Calculated properties

Crystal	Case	Functional	Remark	Result
amorphous InGaZnO4 with 6.9 OH per nm²	band of the O-H stretch of weakly hydrogen-bonded OH bonded to Ga (one mode per cell) at the reacting site before the step O-H* + O-AlMe2* → (O)2AlMe* + CH4 (earlier: AlMe3 monomer binds at O-H and loses Me as CH4), 1.2 nm² cell	rev-vdW-DF2	one small patch, and a learned potential made the glass	average interatomic distance in the bonds that stretch 0.975 angstrom
α-cristobalite SiO2(101) with 4.9 single silanols per nm²	band of the O-H stretch of weakly hydrogen-bonded OH bonded to La and Si (mixed with the O-H stretch of weakly hydrogen-bonded OH bonded to Si; one mode per cell) at the reacting site after the step La-O-H* + Hf(NMe2)4 → La-O-Hf(NMe2)3* + HNMe2 (earlier: LaCp3 binds at O-H and loses Cp as CpH, then H2O replaces the grafted group's Cp with OH, releasing CpH (twice)), 1.6 nm² cell	PBEsol	another conformer than in r2SCAN+rVV10; other bonds also changed, which the equation doesn't show; the product may have lower forms	average interatomic distance in the bonds that stretch 0.983 angstrom
hydroxyl-terminated monoclinic HfO2(-111) with 2.3 terminal and 2.3 bridged OH per nm²	band of the antisymmetric Ru-C stretch of CH bonded to two C and Ru (one mode per cell) at the reacting site after the step O-H* + Ru(EtCp)(dmpd) → O-Ru(EtCp)* + Hdmpd (dmpd = 2,4-dimethylpentadienyl), slab model with a cell area of 1.3 nm²	PBEsol	the product may have lower forms	average interatomic distance in the bonds that stretch 2.125 angstrom
Si(100)-(2×1):H with one H bonded to each Si of every dimer	band of the C-H stretch of CH bonded to two C (2 modes per cell) at the reacting site after the step Si-H* + Ir(acac)3 → Si-Ir(acac)2* + Hacac, slab model with a cell area of 1.2 nm²	PBEsol	the product may have lower forms	average interatomic distance in the bonds that stretch 1.094 angstrom
(0001) surface of β-Si3N4 bearing 6.0 NH2 and 6.0 NH per square nanometer	band of the antisymmetric N-H stretch of weakly hydrogen-bonded NH2 bonded to Si (2 modes per cell) at the reacting site after the step N-H* + HfBr4 → N-HfBr3* + HBr, slab model with a cell area of 1.5 nm²	rev-vdW-DF2	the product may have lower forms	average interatomic distance in the bonds that stretch 1.022 angstrom
bare Ru(0001) surface	band of the C-C stretch of CH3 bonded to C (2 modes per cell) at the reacting site after the step ZnEt* → Zn* + Et* (earlier: ZnEt2 dissociates at its bond to Et), slab model with a cell area of 1.0 nm²	PBEsol	the product may have lower forms	average interatomic distance in the bonds that stretch 1.534 angstrom
hydroxylated m-ZrO2(001) surface at a bridging OH coverage of 7.5 nm⁻²	band of the O-H stretch of OH bonded to Mo and two Zr (one mode per cell) at the reacting site after the step O-H* + MoO2Cl2 → O-MoO2Cl* + HCl, slab model with a cell area of 1.1 nm²	rev-vdW-DF2	the product may have lower forms	average interatomic distance in the bonds that stretch 0.976 angstrom
bare Au(111) surface	band of the symmetric Si-C stretch of CH3 bonded to Si (one mode per cell) at the reacting site after the step SiMe3(NMe2) → SiMe3* + NMe2*, slab model with a cell area of 1.2 nm²	rev-vdW-DF2	the real surface's full reconstruction is left out; the product may have lower forms	average interatomic distance in the bonds that stretch 1.884 angstrom
Ge(100)-(2×1):H with one H bonded to each Ge of every dimer	band of the N-C stretch of CH3 bonded to N (mixed with the C-C stretch of CH3 bonded to C; the lower in wavenumber of 2 such; 3 modes per cell) at the reacting site after the step Ge-H* + Hf(NEtMe)4 → Ge-Hf(NEtMe)3* + HNEtMe, slab model with a cell area of 1.3 nm²	PBEsol	the product may have lower forms	average interatomic distance in the bonds that stretch 1.449 angstrom
bare Mo(110) surface	band of the Si-H stretch of SiH bonded to four Mo (one mode per cell) at the reacting site after the step SiH2Cl* → SiH2* + Cl* (earlier: SiH2Cl2 dissociates at its bond to Cl), slab model with a cell area of 1.1 nm²	PBEsol	the product may have lower forms	average interatomic distance in the bonds that stretch 1.502 angstrom
bare Al(111) surface	band of the Al-N stretch of N bonded to Al and two C (mixed with the symmetric N-C stretch of CH3 bonded to N; one mode per cell) at the reacting site after the step SiMe3(NMe2) → SiMe3* + NMe2*, slab model with a cell area of 1.1 nm²	r2SCAN+rVV10	the product may have lower forms	average interatomic distance in the bonds that stretch 1.845 angstrom; Cartesian force constant of the bonded pair projected onto the bond axis 14.0 eV/Å²; contribution of the assigned motion to the band 62 %
bare Rh(111)	band of the symmetric C-H stretch of CH2 bonded to C and Rh (mixed with the antisymmetric C-H stretch of CH3 bonded to C; symmetric C-H stretch of CH3 bonded to C; one mode per cell) at the reacting site after the step ZnEt2 → ZnEt* + Et*, 1.0 nm² cell	PBEsol	the product may have lower forms	average interatomic distance in the bonds that stretch 1.105 angstrom